Computed values

interstitial H in amorphous In-Ga-Zn oxide (In:Ga:Zn = 2:3:1), 174-atom sample no. 3 | HSE (remark: a learned potential made the glass; not checked against measurements; the RPA puts such levels lower in energy) | (+1/-1) transition level below the conduction band minimum (most stable site for each charge state, hydride only for charge -1): -0.67 eV
a-In–Ga–Zn–O with cation ratio In:Ga:Zn = 3:1:1, Ga atom (bonded to 5 O; to 4 O without the defect; 2.75 Å from the defect) at interstitial H (charge -1; as H on metal; nearest metals In at 1.8 Å, Zn at 1.9 Å, Ga at 2.7 Å, In at 2.9 Å and In at 3.3 Å) | r²SCAN (remark: such values missed their lab check; a learned potential made the glass; usually not the lowest form at this charge) | gallium-71 quadrupolar coupling C_Q: 24.1 MHz | electric field gradient asymmetry parameter: 0.33
isolated neutral S–Sr atom pair, lowest electronic state found, relative to the separate atoms | scalar-relativistic r2SCAN (remark: not checked against measurements) | interatomic potential at 1.1 Å: 80.81 eV | interatomic potential at 1.2 Å: 53.22 eV | interatomic potential at 1.3 Å: 35.33 eV | interatomic potential at 1.4 Å: 23.57 eV | interatomic potential at 1.5 Å: 15.41 eV | interatomic potential at 1.6 Å: 9.754 eV
(111) face of bare silver, ordered monolayer of the phosphonic acid C10H6F17O3P (R-PO(OH)2 → RPO3H* + ½ H2, R = 1H,1H,2H,2H-perfluorodecyl), 2.78 molecules per nm², 1 per cell | rev-vdW-DF2 (remark: not checked against measurements) | average reaction energy per adsorbate (uncoated surface and gas as reference, negative = favourable): -1.69 eV | SAM formation energy per area vs the unfunctionalized surface and gas-phase precursor (favorable when negative): -4.7 eV/nm² | Φ_bare: 4.77 eV
Si(110)-H surface with 1.6 nm⁻² of additional adsorbed H on top of one H per top Si atom, 1.25 nm² cell | r2SCAN+rVV10 (remark: a rebuilt layer, which a real surface needn't reach; this method missed its lab check on level shifts) | valence band maximum of the slab's upper half relative to vacuum: -4.90 eV | conduction band minimum of the slab's upper half relative to vacuum: -3.63 eV
gas-phase reaction Si(CH3)3(OC(CH3)(CHC(CH3)(O))) → Si(CH3)3(OC(CH3)(CHCO)) + CH3 | optB88-vdW//PBE0-D3(BJ) | ΔH_rxn at 298 K: 334.4 kJ mol⁻¹
CH2C(O)CHC(CH2)O* → CH2C(O)CHC(CH)O* + H* on Rh(111) already carrying 6.0 × 10¹⁴ O adatoms/cm², 1.01 nm² cell | harmonic transition-state theory on r2SCAN+rVV10//rev-vdW-DF2 (remark: the same calculation in rev-vdW-DF2 missed its lab check on clean surfaces' barriers; the slab's lower magnetic state isn't used) | lg(k_fwd/s⁻¹) at 200 °C: -0.4 | lg(k_fwd/s⁻¹) at 300 °C: 2.1 | lg(k_fwd/s⁻¹) at 400 °C: 3.9 | log10 of the reverse rate constant in s⁻¹ at 300 °C, per site at unit coverages: 10.7
isolated neutral He–Ag atom pair, lowest electronic state found, the interaction energy over the bare nuclei's repulsion | scalar-relativistic r2SCAN (remark: not checked against measurements) | screening function of the repulsive pair potential at 1.3 Å: 0.00449 | screening function of the repulsive pair potential at 1.4 Å: 0.00321 | screening function of the repulsive pair potential at 1.5 Å: 0.00234 | screening function of the repulsive pair potential at 1.6 Å: 0.00174 | screening function of the repulsive pair potential at 1.8 Å: 0.00102 | screening function of the repulsive pair potential at 2 Å: 0.000635
Co (P63/mmc, #194), O_i defect, ferromagnetic, most stable site, O next to 6 Co, O taken from H2O with release of H2 | RPBE (remark: this method missed its lab check on heats of solution) | E_sol (no ZPE): 2.63 eV | solution energy E_sol including zero-point energy: 2.42 eV
gaseous NiCl2(OH2), name: aquadichloronickel | ωB97M-V without VV10//ωB97X-D3(BJ) | electric dipole moment: 4.02 D
Pd3NaH2 (Cmmm, #65), r2SCAN structure, axes c < a < b | r2SCAN + spin-orbit coupling | Sharvin conductance per unit area through the (001) plane: 0.626 ×10¹⁵ S/m² | Sharvin conductance per unit area through the (100) plane: 0.362 ×10¹⁵ S/m² | Sharvin conductance per unit area through the (010) plane: 0.443 ×10¹⁵ S/m² | Sharvin conductance per unit area through the (110) plane: 0.370 ×10¹⁵ S/m² | Sharvin conductance per unit area through the (101) plane: 0.584 ×10¹⁵ S/m² | Sharvin conductance per unit area through the (011) plane: 0.604 ×10¹⁵ S/m²
bimolecular gas-phase exchange ScCl3 + AlI3 → ScCl2I + AlClI2 | collision-limit rate theory on CCSD(T)//ωB97X-D3(BJ) (remark: not checked against measurements; no saddle was found, and the real rate may be far lower; one step's saddle wasn't found in DFT; the pair may be trapped as a complex) | log10 of an upper limit on the rate constant (cm³ molecule⁻¹ s⁻¹) at 100 °C in the high-pressure limit: -9.7 | log10 of an upper limit on the rate constant (cm³ molecule⁻¹ s⁻¹) at 200 °C in the high-pressure limit: -9.7 | log10 of an upper limit on the rate constant (cm³ molecule⁻¹ s⁻¹) at 300 °C in the high-pressure limit: -9.6 | log10 of an upper limit on the rate constant (cm³ molecule⁻¹ s⁻¹) at 400 °C in the high-pressure limit: -9.6
P21/c Hf0.25Zr0.75O2 with 12.5% of the cations replaced by Gd, charge-balanced by O vacancies at 3.12% site concentration, stress-free, one quasi-random Zr21Hf7Gd4O62 cell | HSE | average low-frequency dielectric constant at constant strain: 18.8 | smallest principal value of εr^S (static): 16.4 | intermediate principal low-frequency dielectric constant at constant strain, ionic plus electronic: 19.2 | largest principal low-frequency dielectric constant, clamped (fixed strain): 20.8
alpha-quartz SiO2 (P3221), Ge on Si's site next to interstitial O, charge 0, atom: O with 1 O at 1.48 Å and 1 Ge at 1.77 Å, bonded to the defect's own O | r²SCAN | ground-state partial charge on oxygen from Bader analysis: -0.67 e | Bader charge difference Δq of O (defective minus pristine crystal): 0.96 e
a-Ga-Zn-O (cation ratio Ga:Zn = 1:5), Zn atom (bonded to 4 O at 1.91 to 2.02 Å) (the 2nd highest in coupling of 3 such), defect-free, quenched sample 1 | r2SCAN with semicore states (remark: such values missed their lab check; a learned potential made the glass) | zinc-67 quadrupolar coupling C_Q: 23.7 MHz
W(110) with adsorbed NO | RPBE//rev-vdW-DF2 (remark: the same calculation in rev-vdW-DF2 missed its lab check; some starts fell apart, so it may be short-lived) | ΔE_ads (negative for stable adsorption): -3.01 eV | ΔE_form with NH3, H2O and H2 gases as the energy reference: 1.09 eV
cyclic C(C)CHCHCHCHCH adsorbed on the Mo(110) surface | rev-vdW-DF2 (remark: this method missed its lab check) | formation energy with CH4(g) and H2(g) as reference states: 5.26 eV
rutile MgF2, P_Mg defect | HSE (remark: the host's gap may be too narrow) | (-2/-1) charge transition level above the VBM: 7.76 eV | (-2/-1) charge transition level below the CBM: 1.71 eV | (-3/-2) charge transition level above the VBM: 8.55 eV | (-3/-2) charge transition level below the CBM: 0.92 eV
gaseous InCl(NHtBu), name: (tert-butylamido)chloroindium | ωB97M-V//ωB97X-D3(BJ) (remark: not checked against measurements) | adiabatic electron affinity Eea: 2.62 eV
aqueous-phase association [Ge(OH)4] + C2H5NO2 ⇌ [Ge(C2H4NO2)(OH)3(H2O)], ligand, in any protonation state: glycinate | ωB97M-V/SMD//B3LYP-D4 with 12 explicit outer waters plus a DLPNO-CCSD(T) correction found without them (remark: not checked against measurements, and ωB97M-V/SMD's mean absolute error on binding constants is 1.8 log units) | log10 equilibrium constant (25 °C): -2.2
gas-phase dissociation tBuF → CH3CFCH3 + CH3, parent molecule: tert-butyl fluoride | ωB97M-V//ωB97X-D3(BJ) (remark: not checked against measurements) | bond cleavage energy at 0 K: 3.83 eV
SiGe (F-43m) with C replacing 0.926% of the Ge atoms (2.2×10²⁰ cm⁻³), ordered alloy, periodic array of neutral dopants, at the undoped r2SCAN lattice, site symmetry -43m | r²SCAN (remark: not checked against measurements) | avg. NN bond length at the C atom: 2.022 angstrom | shift of C away from its nominal lattice site: 0.00 angstrom | average first-shell distance around the replaced atom in the undoped lattice: 2.402 angstrom
gas-phase reaction Al(CH3CH(CH2)CH3)2(CH2CHCH2) → Al(CH3CH(CH2)CH3)2 + CH2CHCH2 | rev-vdW-DF2//PBE0-D3(BJ) (remark: not checked against measurements) | ΔH_rxn at 298 K: 268.8 kJ mol⁻¹
reaction Ru(cymene)(chd)* + O* → Ru(cyclo[C(C(CH3)2)CHCHC(CH3)CHCH])(chd)* + OH* on Ru(0001), chd: 1,3-cyclohexadiene, cymene: p-cymene | optB88-vdW//rev-vdW-DF2 (remark: this method puts whole depositions too far uphill; a bond is so stretched that an adsorbate may be little more than its pieces) | energy change of the surface reaction, each species adsorbed on its own: -1.46 eV